{"compound": "Nb2NiTe6", "space_group": "C2/m", "method": "HSE06", "computed energy band gap [eV]": 0.00}
{"compound": "SrBi2ScO6 (strontium bismuth scandium oxide)", "space_group": "R3, No. 146", "method": "HSE06", "computed energy band gap [eV]": 0.23}
{"compound": "Hg3OsF6 (mercury osmium fluoride)", "space_group": "C2/m, No. 12", "method": "HSE06", "computed energy band gap [eV]": 0.00}
{"compound": "Mn4GeS8", "space_group": "R-3m, No. 166", "method": "r2SCAN", "computed energy band gap [eV]": 0.00}
{"compound": "Rb2RuCl5 (rubidium ruthenium chloride)", "space_group": "P4/mmm, No. 123", "method": "HSE06", "computed energy band gap [eV]": 1.34}
{"compound": "Mg2Si (magnesium silicide)", "space_group": "Fm-3m, No. 225", "method": "GW (G0W0 from r2SCAN)", "computed energy band gap [eV]": 0.77, "observed": "band gap = 0.77 eV (cubic)"}
{"compound": "AgIrCl2F4", "space_group": "C2/m, No. 12", "method": "HSE06", "computed energy band gap [eV]": 0.14}
{"compound": "Y4IrAl3", "space_group": "Pmm2", "method": "r2SCAN", "computed energy band gap [eV]": 0.00}
{"compound": "PdGeSe", "space_group": "Pca2_1, No. 29", "method": "HSE06", "computed energy band gap [eV]": 0.00}
{"compound": "LaAuO (lanthanum gold oxide)", "space_group": "P4/nmm, No. 129", "method": "HSE06", "computed energy band gap [eV]": 0.38}
{"compound": "LiNd2OsO6", "space_group": "P21/c", "method": "HSE06", "remark": "4f levels left out", "computed energy band gap [eV]": 2.42}
{"compound": "NiPt2Te6 (nickel platinum telluride)", "space_group": "C2/m, No. 12", "method": "HSE06", "computed energy band gap [eV]": 0.00}
{"compound": "C21H14N4", "space_group": "P-1, No. 2", "method": "HSE06", "computed energy band gap [eV]": 4.28}
{"compound": "Ba2AlPaS6 (barium aluminum protactinium sulfide)", "space_group": "Fm-3m, No. 225", "method": "HSE06", "computed energy band gap [eV]": 2.30}
{"compound": "ordered Ba0.75Sr0.25ClF", "space_group": "P4mm, No. 99", "method": "HSE06", "computed energy band gap [eV]": 6.75}
{"compound": "BaPd3O4 (barium palladium oxide)", "space_group": "Pm-3n, No. 223", "method": "HSE06", "computed energy band gap [eV]": 0.27}
{"compound": "Y-Mg-Fe compound YMgFe", "space_group": "Cmcm, No. 63", "method": "r2SCAN", "computed energy band gap [eV]": 0.00}
{"compound": "Sc-Co-Ni-In compound Sc5CoNi2In2", "space_group": "P4/mbm, No. 127", "method": "r2SCAN", "computed energy band gap [eV]": 0.00}
{"compound": "Cs2Yb2BiP (cesium ytterbium bismuth phosphide)", "space_group": "P4mm, No. 99", "method": "HSE06", "computed energy band gap [eV]": 1.47}
{"compound": "Ba2RhGa", "space_group": "R3m", "method": "r2SCAN+rVV10", "computed energy band gap [eV]": 0.00}
{"compound": "SrPd2S3 (strontium palladium sulfide)", "space_group": "P4_12_12, No. 92", "method": "r2SCAN", "computed energy band gap [eV]": 1.11}
{"compound": "Cs3Tl(SeO3)2", "space_group": "P-3m1", "method": "HSE06", "computed energy band gap [eV]": 4.02}
{"compound": "Ba3Bi2O6 (barium bismuth oxide)", "space_group": "I4/mmm, No. 139", "method": "HSE06", "computed energy band gap [eV]": 1.09}
{"compound": "BaMoF7 (barium molybdenum fluoride)", "space_group": "P2_1/m, No. 11", "method": "HSE06", "computed energy band gap [eV]": 2.06}